compound & symmetry & functional & near-Fermi-level density of states (DOS, window half-width ≈ 0.2 eV) [states/eV per atom] & mean Fermi speed [10⁵ m/s] \\
\hline
tetragonal ZrPd$_2$Cu intermetallic & I4/mmm & HSE06 & 0.322 & 6.420 \\